Computed values

When rhombohedral Sn4AuNi2(11-20) (R-3m) (4.2 Å thick film) is calculated with BEEF-vdW, the vacuum work function is 4.61 eV.

When monoclinic Au6RhZr2(100) (C2/m) (12.0 Å thick film) is calculated with TASK, the vacuum work function is 4.03 eV.

When tetragonal Ni2Ba3O6(101) (I4/mmm) (11.4 Å thick film) is calculated with DFT-PBEsol (remark: doubtful), the vacuum work function is 4.05 eV.

When the (100) surface of SrRuP (P4/nmm) (6.0 Å film) is calculated with DFT-PBEsol, the vacuum work function is 3.29 eV.

We ran DFT-PBEsol on tetragonal Ta4N5(100) (I4/m) (6.8 Å thick film) and found that its vacuum work function is 3.03 eV.

We ran DFT-PBEsol on half-Heusler NiTiGe(110) (F-43m) (9.9 Å thick film) and found that its vacuum work function is 4.23 eV.

We ran DFT (r2SCAN) on the (001) surface of Au2Al (I41/amd) (11.4 Å film) and found that its vacuum work function is 4.62 eV.

We ran HSEsol on a sheet of HfTaS3Se (Pm) (2 layers) (remark: doubtful) and found that its vacuum work function is 5.24 eV.

We ran DFT (r2SCAN) on the (110) surface of AuCu2Zn (Pmm2) (6.5 Å film) and found that its vacuum work function is 4.78 eV.

When a (110) slab of CuPd8 (film thickness ~12 Å, {100}-oriented with respect to the parent cubic axes, Au in place of the outermost Pd) is calculated with DFT (LDA), the vacuum work function is 5.60 eV.

We ran DFT (r2SCAN) on orthorhombic AlLa2Si(010) (Pmc2_1) (18.2 Å thick film) and found that its vacuum work function is 3.33 eV.

We ran hybrid DFT (HSE06) on monoclinic Mo3Ti2Si4(100) (P2_1/c) (12.3 Å thick film) and found that its vacuum work function is 4.71 eV.

When the (11-20) surface of V4AuSiC2 (P-6m2) (7.3 Å film) is calculated with DFT (r2SCAN), the vacuum work function is 4.14 eV.

When rhombohedral NiCoRhIr(11-20) (R3m) (5.3 Å thick film) is calculated with hybrid DFT (HSE06) (remark: doubtful), the vacuum work function is 4.48 eV.

When a (100) film of PdGa3 (about 8 Å thick, with Si for the outermost Ga) is calculated with DFT (r2SCAN), the vacuum work function is 4.71 eV.

We ran DFT (r2SCAN) on tetragonal Zn2Rh5Ti(100) (I4/mmm) (5.9 Å thick film) and found that its vacuum work function is 4.81 eV.

We ran hybrid DFT (HSE06) on the (001) surface of Ni4CuSe8 (F-43m) (4.9 Å film) and found that its vacuum work function is 5.67 eV.

When hexagonal BiSnTi4N2(11-20) (P-6m2) (8.0 Å thick film) is calculated with DFT-PBEsol, the vacuum work function is 3.81 eV.

When the (110) surface of IrNiCuAl (F-43m) (6.2 Å film) is calculated with DFT-PBEsol (remark: doubtful: the cell's symmetry or starting geometry may have kept it from a lower structure), the vacuum work function is 5.07 eV.

When a (110) slab of InCuTiMg (thickness ≈ 11 Å, Al substituted for the outermost In) is calculated with HSEsol (remark: doubtful), the vacuum work function is 3.95 eV.

When the (110) surface of NbRuNiAl (F-43m) (4.3 Å film) is calculated with DFT (LDA), the vacuum work function is 4.57 eV.

We ran WC on the (10-10) surface of Sc4AgIn2Ga (R-3m) (4.2 Å film) and found that its vacuum work function is 3.17 eV.

When a (100) slab of Ru2TaGe (~8 Å thick, indexed on the ordered crystal's axes) is calculated with HSE12, the vacuum work function is 4.67 eV.

We ran hybrid DFT (HSE06) on tetragonal Ni2PdFeMn2(110) (P4mm) (7.7 Å thick film) (remark: doubtful: the cells may be in different spin or electronic states, so their differences needn't come from the stated change) and found that its vacuum work function is 4.11 eV.

When tetragonal TaTiSi(100) (P4/nmm) (10.7 Å thick film) is calculated with DFT-PBEsol, the vacuum work function is 4.13 eV.

We ran r²SCAN+SOC on tetragonal AgY2Mg(110) (P4/mmm) (10.4 Å thick film) and found that its vacuum work function is 3.58 eV.

We ran r²SCAN+SOC on hexagonal Al3AuY3Ge2(10-10) (P-62m) (12.1 Å thick film) and found that its vacuum work function is 2.87 eV.

We ran DFT (r2SCAN) on tetragonal ZnRhRuTi(110) (P4mm) (4.3 Å thick film) and found that its vacuum work function is 4.60 eV.

We ran DFT (r2SCAN) on tetragonal PdCo2Sc3(110) (P4/mmm) (6.7 Å thick film) and found that its vacuum work function is 3.99 eV.

When the (110) surface of Sr4Ca3 (I4/mmm) (9.7 Å film) is calculated with DFT-PBEsol, the vacuum work function is 2.62 eV.

We ran DFT (r2SCAN) on orthorhombic In3Rh2Ir(010) (Cmmm) (19.7 Å thick film) and found that its vacuum work function is 4.69 eV.

We ran HSE03 on the (110) surface of Zr5Fe4Rh (P4/mmm) (8.9 Å film) (remark: doubtful) and found that its vacuum work function is 4.06 eV.